Computed values

- MoOBr₃* dissociation to MoOBr₂* + Br* at the (111) surface of molybdenum: harmonic transition-state theory on rev-vdW-DF2 (remark: this method missed its lab check on barriers) log10 of the forward rate constant in s⁻¹ (200 °C) 12.1, log10 of the forward rate constant in s⁻¹ (300 °C) 12.1, log10 of the forward rate constant in s⁻¹ (400 °C) 12.1, log10 of the backward rate constant in s⁻¹ (300 °C, per site at unit coverages) -3.5
- RuO₂* → RuO* + O* on Ru(0001) precovered with 3.9 C/nm², simulation cell of 1.02 nm² in the surface plane: harmonic transition-state theory on r2SCAN+rVV10//rev-vdW-DF2 (remark: the same calculation in rev-vdW-DF2 missed its lab check on clean surfaces' barriers; the search may have missed a lower arrangement of the layer) log10 of the forward rate constant in s⁻¹ (200 °C) 8.9, log10 of the forward rate constant in s⁻¹ (300 °C) 9.6, log10 of the forward rate constant in s⁻¹ (400 °C) 10.1
- reaction RhO(MeCp)* → Rh(MeCp)* + O* on Rh(211): harmonic transition-state theory on RPBE//rev-vdW-DF2 log10 of the forward rate constant in s⁻¹ (200 °C) 11.7, log10 of the forward rate constant in s⁻¹ (300 °C) 11.9, log10 of the forward rate constant in s⁻¹ (400 °C) 12.0, log10 of the backward rate constant in s⁻¹ (300 °C, per site at unit coverages) 6.5
- BCl₂* dissociation to BCl* + Cl* at the (111) surface of iridium: harmonic transition-state theory on optB88-vdW//rev-vdW-DF2 (remark: the same calculation in rev-vdW-DF2 missed its lab check on barriers) log10 of the forward rate constant in s⁻¹ (200 °C) 12.0, log10 of the forward rate constant in s⁻¹ (300 °C) 12.2, log10 of the forward rate constant in s⁻¹ (400 °C) 12.3, log10 of the backward rate constant in s⁻¹ (300 °C, per site at unit coverages) 6.4
- ScCl* + H* → Sc* + HCl* on Al₃Sc(111) (mixed Al/Sc termination): harmonic transition-state theory on RPBE//rev-vdW-DF2 (remark: no saddle, and the path may rise further) log10 of the forward rate constant in s⁻¹ (200 °C, per site at unit coverages) -13.8, log10 of the forward rate constant in s⁻¹ (300 °C, per site at unit coverages) -8.6, log10 of the forward rate constant in s⁻¹ (400 °C, per site at unit coverages) -5.0, log10 of the backward rate constant in s⁻¹ (300 °C, per site at unit coverages) 13.1